First-principles data

Sr2GeO4 [Pnma] was studied in r²SCAN, where its formation energy per atom equals -2.72 eV per atom.
Experiment gives VOCl (Pmmn) a formation enthalpy of -609 kJ/mol (orthorhombic). Within r2SCAN+U+rVV10, VOCl [Pmmn] is found to have a formation energy per atom of -2.10 eV per atom.
Within r²SCAN, NaAlW2O8 [C2/c] is found to have a formation energy per atom of -2.52 eV per atom.
Within r²SCAN, Cu2ScInO4 [P-3m1] is found to have a formation energy per atom of -1.96 eV per atom.